With r2SCAN+D3(BJ), we obtain for 1T-PtSe2 (P-3m1) (remark: doubtful: it relaxed to a cell whose proportions differ from the given one's by over 8%) a density of states N(E) averaged over approximately E_F ± 0.2 eV of 0.112 states/eV per atom. With LAK, we obtain for tetragonal ordered Hf0.5Zr0.5N (P4/mmm) a density of states N(E) averaged over approximately E_F ± 0.2 eV of 0.312 states/eV per atom and an average Fermi velocity of 9.922 10⁵ m/s. Calculations on tetragonal BaAl4 (I4/mmm) (pressure: 4 GPa) with revPBE yield a density of states N(E) averaged over approximately E_F ± 0.2 eV of 0.260 states/eV per atom. With PBEsol+SOC, we obtain for orthorhombic NbMoC2 (Pmm2) (+1% biaxial (001) strain at constant perpendicular cell length) a density of states N(E) averaged over approximately E_F ± 0.2 eV of 0.652 states/eV per atom and an average Fermi velocity of 3.511 10⁵ m/s. Calculations on rhombohedral Hf2Zr2C3N (R-3m) (+2.4% biaxial (0001) strain at constant perpendicular cell length) with r²SCAN yield a density of states N(E) averaged over approximately E_F ± 0.2 eV of 0.154 states/eV per atom. Calculations on hexagonal ZrMoN2 (P-6m2) (-0.5% uniaxial strain parallel to [1-100]) with SCAN yield a density of states N(E) averaged over approximately E_F ± 0.2 eV of 0.422 states/eV per atom and an average Fermi velocity of 2.632 10⁵ m/s. Calculations on orthorhombic Zr4NbN5 (Immm) with r2SCAN+rVV10 yield a density of states N(E) averaged over approximately E_F ± 0.2 eV of 0.361 states/eV per atom. Calculations on cubic BaReO3 (Pm-3m) (biaxially strained by +1.5% in the (111) plane) with GGA-PBE yield a density of states N(E) averaged over approximately E_F ± 0.2 eV of 0.625 states/eV per atom, a strain energy E_s of 5.452 meV per atom and an average in-plane normal stress (+ tensile, − compressive) of 4.401 GPa. With LDA, we obtain for orthorhombic Ag2CuSn (Pmm2) (-0.5% uniaxial strain parallel to [001]) a density of states N(E) averaged over approximately E_F ± 0.2 eV of 0.254 states/eV per atom. Calculations on hexagonal Cr2PGe (P-6m2) with GGA-PBE yield a density of states N(E) averaged over approximately E_F ± 0.2 eV of 0.663 states/eV per atom and an average Fermi velocity of 2.337 10⁵ m/s. With GGA-PBE, we obtain for rhombohedral Al4C2Ge (R3m) a density of states N(E) averaged over approximately E_F ± 0.2 eV of 0.274 states/eV per atom. Calculations on GeSb2S4 (R-3m) with rVV10 yield a density of states N(E) averaged over approximately E_F ± 0.2 eV of 0.451 states/eV per atom and a relative total energy (R3m phase taken as zero) of 225.6 meV per atom. With r²SCAN, we obtain for rock-salt TiN (Fm-3m) a density of states N(E) averaged over approximately E_F ± 0.2 eV of 0.387 states/eV per atom and an average Fermi velocity of 7.683 10⁵ m/s. Calculations on cubic OsNi2Si (Fm-3m) with r²SCAN yield a density of states N(E) averaged over approximately E_F ± 0.2 eV of 0.904 states/eV per atom and an average Fermi velocity of 2.253 10⁵ m/s. Calculations on hexagonal BiVSe4 (P-6m2) with r2SCAN+rVV10 yield a density of states N(E) averaged over approximately E_F ± 0.2 eV of 0.433 states/eV per atom, a spin polarisation of the electronic states near the Fermi level of 21.81 % and a maximum atom-resolved spin moment of 1.269 μB. With vdW-DF, we obtain for hexagonal ZrReS4 (P-6m2) a density of states N(E) averaged over approximately E_F ± 0.2 eV of 0.528 states/eV per atom. With GGA-PBEsol, we obtain for rhombohedral NdLa (R-3m) (biaxially strained by -1.5% in the (0001) plane) a density of states N(E) averaged over approximately E_F ± 0.2 eV of 7.562 states/eV per atom, an average Fermi velocity of 0.717 10⁵ m/s, a spin polarisation of the electronic states near the Fermi level of 82.92 % and a maximum atom-resolved spin moment of 3.512 μB. With SCAN, we obtain for orthorhombic IrPtSi2 (Pmn21) a density of states N(E) averaged over approximately E_F ± 0.2 eV of 0.127 states/eV per atom. With GGA-PBE, we obtain for orthorhombic CdGa2Sb2 (Cmmm) (constrained to the CdGa2Bi2 lattice) a density of states N(E) averaged over approximately E_F ± 0.2 eV of 0.483 states/eV per atom. Calculations on tetragonal PtNiAl2 (P4/mmm) with optB88-vdW yield a density of states N(E) averaged over approximately E_F ± 0.2 eV of 0.383 states/eV per atom and an average Fermi velocity of 7.656 10⁵ m/s. With GGA-PBE, we obtain for Pt2PdNiGe4 (Pm) (-1.5% uniaxial strain along [001]) a density of states N(E) averaged over approximately E_F ± 0.2 eV of 0.296 states/eV per atom, a strain energy E_s of 1.325 meV per atom and a uniaxial stress σ (positive in tension) of -1.750 GPa. With GGA-PBE, we obtain for hexagonal SnReS2Te2 (P-6m2) a density of states N(E) averaged over approximately E_F ± 0.2 eV of 0.701 states/eV per atom. Calculations on Nb3Mo3Al2 (R32) with revPBE yield a density of states N(E) averaged over approximately E_F ± 0.2 eV of 0.998 states/eV per atom. Calculations on rhombohedral Zr4C3N (R-3m) (+1.6% biaxial (10-10) strain at constant perpendicular cell length) with AM05 yield a density of states N(E) averaged over approximately E_F ± 0.2 eV of 0.170 states/eV per atom.